When B–H bond cleavage in adsorbed BH on Rh(111), leaving B* and H* is calculated with rev-vdW-DF2, the B-H distance in the transition state (breaking bond) is 1.91 Å, the magnitude of the transition state's imaginary frequency (rigid slab) is 449 cm-1, the net Bader charge on the adsorbate in the transition state is 0.33 e and the zero-point correction to the forward barrier is -0.06 eV. We ran rev-vdW-DF2 on adsorbed BH on the (0001) surface of cobalt (periodic surface cell of 0.85 square nanometres) (remark: not checked against measurements; lies above a mixture of thinner and denser layers in rev-vdW-DF2) and found that its mean formation energy per adsorbate (9.4 per nm², against BH3(g) and H2(g)) is -1.49 eV and its mean formation energy per adsorbate (16.5 per nm², against BH3(g) and H2(g)) is -1.46 eV. When a Si dangling bond (backed by two O and one Ge) with added H near the interface of SiO2 on Ge(001) (1.1 Å deep in a-SiO2, measured from interface 2) is calculated with HISS (remark: one site in one model; shallow levels aren't counted; a lower structure may be missing), the stable charge across the gap of Ge is 0.00 e. When Na in an interstitial position (Na_i) in α-AlF3 (#167) is calculated with DD-RSH-CAM (remark: a lower state may be missing; this method missed its lab check on levels), the emission width at 300 K (hole capture at charge 0) is 1.22 eV. We ran PBEsol on Pca2₁ Hf0.5Zr0.5O2 with 6.25% Ga on cation sites, compensated by vacancies on 1.56% of O sites (εxx = εyy = +3% referred to the polar phase's (001) plane, this phase's own lowest-energy orientation, one SQS realization, Hf15Zr15Ga2O63) (remark: not checked against measurements) and found that its energy relative to the monoclinic film is 87.5 meV per formula unit. When a Zn atom (bonded to 4 O; to 5 O without the defect; 2.58 Å from the defect) at interstitial H (charge -1; as a hydroxyl; nearest metals Zn at 2.6 Å, Ga at 2.7 Å, In at 2.7 Å, Zn at 2.8 Å and Ga at 2.8 Å) in a-InGaZnO4 is calculated with HSE06 on r²SCAN geometries (remark: such values missed their lab check; a learned potential made the glass; metals trap two of the electrons, and in HSE06 such forms are almost never as stable as charge +1), the quadrupole coupling C_Q of ⁶⁷Zn is 22.9 MHz. When substitutional N on the O site in amorphous In-Ga-O (In:Ga = 1:1) is calculated with HSE06 (remark: a learned potential made the glass; not checked against measurements, and a related check on crystals missed; a single hole may be bound too weakly), the standard deviation over sites of the effective correlation energy U is 0.61 eV. When Be-doped rock-salt MgO (4 Be replacing Mg in 16 formula units) (one quasi-random cell, (001) film clamped to the lattice of NbN, space group P1, pseudocubic axes a ≤ b) is calculated with r²SCAN+rVV10 (remark: not checked against measurements; the rock-salt cell is far from its ideal form), the lattice constant a is 4.391 Å, the lattice constant b is 4.399 Å, the lattice constant c is 3.899 Å, the volume per formula unit is 18.82 Å³ and the largest deviation of a cell angle from 90° is 1.5 degrees. When W in an interstitial position (W_i) in 4H-SiC (4H polytype, charge +3, spin 1/2, about Cs symmetry, nucleus: Si with 4 C at 1.83 to 1.99 Å and 1 W at 2.50 Å, 2.5 Å from the atom with the most spin, mean of 2 alike) is calculated with r²SCAN on HSE06 geometries, the net spin on the atom (in its Voronoi cell) is 0.024 electrons. When the reaction [C4H9S]* + Ru(dmbd)(CO)3 → [C4H9S]Ru(dmbd)(CO)2* + CO (Ru(dmbd)(CO)3 = tricarbonyl(2,3-dimethylbutadiene)ruthenium) at a full inhibitor layer of butanethiol (bound by BuSH → C4H9S* + ½ H2; 5.7 per nm²) on clean (0001) surface of ruthenium (cell footprint 1.57 nm², gas pressure set to 10 Pa) is calculated with transition-state theory on rev-vdW-DF2//r²SCAN+rVV10 (remark: not checked against measurements; from a constrained structure, not a true saddle; with estimated vibrations), the log10 of the rate constant of the reaction from the adsorbed state in s⁻¹ (250 °C) is -52.8. When an In atom (bonded to 6 O at 2.08 to 2.33 Å) (the lower in coupling of 2 such) in amorphous phase of In-Ga-Zn-O with 5:1:6 cation stoichiometry (pristine, quenched model 3) is calculated with r²SCAN (remark: such values missed their lab check, which had only other elements; a learned potential made the glass), the quadrupole coupling C_Q of ¹¹⁵In is -239 MHz and the field-gradient asymmetry η is 0.60. We ran rev-vdW-DF2//r²SCAN+rVV10 on the etch step *Al + *OH + HCl(g) → *Al-Cl + H2O(g) (HCl turning OH into H2O; once the site has reacted with 1 HCl) on clean α-Al2O3(0001) surface (in-plane supercell area: 1.37 nm2) (remark: not checked against measurements; a barrierless path may exist; the barrier may be largely the molecule's release from another site) and found that its activation barrier (from the adsorbed state) is 0.50 eV, its transition-state energy (relative to the separated reactants) is -0.33 eV, its reverse barrier (from the adsorbed products) is 0.62 eV and its overall barrier (largest rise from any state to a later one, desorption included) is 1.39 eV. When Si-terminated fluorite NiSi2(111) with a flat, clean surface (cleavage plane chosen to leave the surface layer 0.78 Å above the adjacent (Ni) layer, primitive (1×1) cell) is calculated with r²SCAN, the relaxation of the top interlayer spacing (negative if it contracts) is -8.2 %. We ran transition-state theory on r²SCAN+rVV10 on MoCl5 adsorbed on a full inhibitor layer of butylamine (bound by BuNH2 → C4H10N* + ½ H2; 5.6 per nm²) on bare TiN(100) (1.78 nm² cell) (remark: not checked against measurements; the adsorbed precursor is ionized, so this holds only at about one per cell; with estimated vibrations) and found that its Arrhenius activation energy of molecular desorption (400 °C) is 1.46 eV, its log10 of the prefactor of molecular desorption in s⁻¹ (400 °C) is 16.8, its log10 of the rate constant of molecular desorption in s⁻¹ (250 °C) is 2.7, its log10 of the rate constant of molecular desorption in s⁻¹ (400 °C) is 5.9 and its log10 of the rate constant of molecular desorption in s⁻¹ (550 °C) is 7.9. When gaseous La(iPr-fmd) (name: (N,N'-diisopropylformamidinato)lanthanum) is calculated with ωB97X-D3(BJ) (remark: a ground state's spin is unsure), the Hirshfeld charge on the La atom is 0.18 e and the Hirshfeld charge on the N,N'-diisopropylformamidinato ligand is -0.18 e. We ran r²SCAN on r²SCAN+rVV10 geometries on a surface Si atom (bonded to 4 N; 3.6 Å below the adsorbate-free surface's top heavy atom) beside intact adsorbed Sn(NMe2)4 on amorphous Si3N4 with 4.3 NH2 and 4.3 NH per nm² (coverage 0.86 per nm²) (remark: one small patch, and a learned potential made the glass; the surface is metastable, as it has a lower form; partly dissociated, with a bond stretched by over 18%; a bond of the surface opens) and found that its Bader charge of Si (ground state) is 3.06 e and its Bader charge of Si (with the core hole, counting its charge) is 2.98 e.